DFT results

formula  symmetry  case  method  remark  result
Ru4IrRhSi2  P-4m2  on the lattice of Fe4IrRhSi2  GGA-PBEsol  -  N(E) within ~0.2 eV of E_F 1.431 states/eV per atom; spin polarization P close to the Fermi level -9.51 %; highest spin moment of any atom 0.677 μ_B
Fe3In  P6_3/mmc  magnetic configuration: parallel  rMS-RPBEl  -  N(E) within ~0.2 eV of E_F 0.590 states/eV per atom; spin polarization P close to the Fermi level -21.02 %; highest spin moment of any atom 2.536 μ_B
niobium(IV) sulfide  P6_3mc  -  rev-vdW-DF2  -  N(E) within ~0.2 eV of E_F 0.590 states/eV per atom
Mn3Fe3Pt2Ni2  P4mm  -  GGA-PBEsol  -  N(E) within ~0.2 eV of E_F 0.803 states/eV per atom; spin polarization P close to the Fermi level -3.70 %; highest spin moment of any atom 3.519 μ_B
Fe4PtNi  Cmmm  -  PBEsol+SOC  -  N(E) within ~0.2 eV of E_F 0.926 states/eV per atom; highest spin moment of any atom 2.561 μ_B; largest single-atom μ_orb (magnitude) 0.064 μ_B
Hf3ZrCN2  R3m  uniaxial strain ε = +1.5% along [11-20]  DFT-LDA  -  N(E) within ~0.2 eV of E_F 0.457 states/eV per atom
Ta3Ir4Co  P4/mmm  -  GGA-PBEsol  -  N(E) within ~0.2 eV of E_F 0.925 states/eV per atom; spin polarization P close to the Fermi level -11.10 %; highest spin moment of any atom 1.795 μ_B
MnPd8  I4/mmm  -  HSE12  -  N(E) within ~0.2 eV of E_F 0.374 states/eV per atom; spin polarization P close to the Fermi level -57.26 %; highest spin moment of any atom 4.479 μ_B
PdNiAuIn  Pmmm  -  GGA-PBEsol  -  N(E) within ~0.2 eV of E_F 0.275 states/eV per atom; Hill shear modulus 63.76 GPa; E_VRH 169.9 GPa; isotropic Poisson ratio (VRH) 0.332; v_L (polycrystal) 4.432 km/s; polycrystalline shear wave velocity 2.221 km/s
ZrTi2Pt  Ama2  at the lattice parameters of Ti2VPt  GGA-PBEsol  -  N(E) within ~0.2 eV of E_F 1.065 states/eV per atom
Co3FeNi2  P3m1  -  GGA-PBEsol  -  N(E) within ~0.2 eV of E_F 1.174 states/eV per atom; spin polarization P close to the Fermi level -61.79 %; highest spin moment of any atom 2.242 μ_B
Cd3PbS3Se  P4/mmm  -  vdW-DF2  -  N(E) within ~0.2 eV of E_F 0.147 states/eV per atom
Ru3GaC  Pm-3m  on the lattice of Co3GaC  BLYP  -  N(E) within ~0.2 eV of E_F 0.783 states/eV per atom
PuGa2  P6/mmm  +1.5% biaxial strain in the (11-20) plane  GGA-PBEsol  -  N(E) within ~0.2 eV of E_F 2.071 states/eV per atom; ⟨v_F⟩ 1.378 10⁵ m/s; spin polarization P close to the Fermi level 70.38 %; highest spin moment of any atom 5.237 μ_B; strain energy E_s 3.026 meV per atom; average in-plane stress (tensile positive) 1.974 GPa
Ba2Pt2Pd2As3  I-4m2  at the lattice parameters of Ba2Pt2Pd2P3  r2SCAN+D3(BJ)-ATM  doubtful  N(E) within ~0.2 eV of E_F 0.348 states/eV per atom
WMo3N4  C2/m  +2% uniaxial strain along [001], other dimensions held  GGA-PBEsol  -  N(E) within ~0.2 eV of E_F 0.446 states/eV per atom; strain energy E_s 7.263 meV per atom; uniaxial tensile stress (negative in compression) 11.85 GPa
iridium monosilicide  Pm-3m  -  MS2  -  N(E) within ~0.2 eV of E_F 1.143 states/eV per atom; ⟨v_F⟩ 3.242 10⁵ m/s
Zn6IrPt  P4/mmm  -  r²SCAN  -  N(E) within ~0.2 eV of E_F 0.264 states/eV per atom
cubic Ti3Sb  -  biaxially strained by -2.4% in the (001) plane  DFT-LDA  -  N(E) within ~0.2 eV of E_F 1.700 states/eV per atom
FeCo2PtN  P4/mmm  -  DFT-LDA  -  N(E) within ~0.2 eV of E_F 0.950 states/eV per atom; spin polarization P close to the Fermi level -51.44 %; highest spin moment of any atom 2.454 μ_B
palladosilicide (dipalladium silicide)  -  +2% equibiaxial strain in (10-10), other strain components zero  r2SCAN+rVV10  -  N(E) within ~0.2 eV of E_F 0.209 states/eV per atom; strain energy E_s 13.32 meV per atom; average in-plane stress (tensile positive) 7.152 GPa
Ti5WIr4  P4/mmm  -  r²SCAN  -  N(E) within ~0.2 eV of E_F 0.902 states/eV per atom
UNTe  P4/nmm  -  rVV10+SOC  doubtful  N(E) within ~0.2 eV of E_F 1.427 states/eV per atom; highest spin moment of any atom 0.784 μ_B; largest single-atom μ_orb (magnitude) 1.301 μ_B
InGa2BAs4  R3m  -  GGA-PBEsol  -  N(E) within ~0.2 eV of E_F 0.039 states/eV per atom
Cu6Sn  R-3m  -  DFT-LDA  -  N(E) within ~0.2 eV of E_F 0.287 states/eV per atom
Au2InBi  P4/mmm  uniaxial strain ε = -2.25% along [100]  WC  -  N(E) within ~0.2 eV of E_F 0.440 states/eV per atom
Ag5Al4  P-1  uniaxial strain ε = +1.5% along [001]  v2-sregTM  -  N(E) within ~0.2 eV of E_F 0.225 states/eV per atom
Ba2Mn2Rh2As3P  C2  at a pressure of 3 GPa  GGA-PBEsol  -  N(E) within ~0.2 eV of E_F 0.548 states/eV per atom
CaYAg2Ga4  Amm2  uniaxial strain ε = -3% along [100]  r²SCAN  -  N(E) within ~0.2 eV of E_F 0.281 states/eV per atom; strain energy E_s 6.378 meV per atom; uniaxial tensile stress (negative in compression) -3.342 GPa
TiAuAl  P6_3/mmc  biaxially strained by -1.5% in the (10-10) plane  GGA-PBEsol  -  N(E) within ~0.2 eV of E_F 0.871 states/eV per atom; strain energy E_s 5.596 meV per atom; average in-plane stress (tensile positive) -3.873 GPa
TiNb4  C2/m  uniaxial strain ε = +1.6% along [100]  GGA-PBEsol  -  N(E) within ~0.2 eV of E_F 1.439 states/eV per atom; strain energy E_s 1.580 meV per atom; uniaxial tensile stress (negative in compression) 2.045 GPa
Pt2NiAg3  C2/m  on the lattice of Pt2NiCu3  r2SCAN+rVV10  -  N(E) within ~0.2 eV of E_F 0.466 states/eV per atom